Simulation summary

CdTe (space group F-43m), in uniaxial strain normal to (111), lateral lattice held / r2SCAN (remark: on a k-mesh that may miss the band edges) / calculated band gap at 0% tensile strain 1.16 eV / calculated band gap at 1.2% tensile strain 1.10 eV / calculated band gap at 3% tensile strain 1.01 eV / calculated band gap at 6% tensile strain 0.86 eV / calculated band gap at 9% tensile strain 0.72 eV / calculated band gap at 12% tensile strain 0.64 eV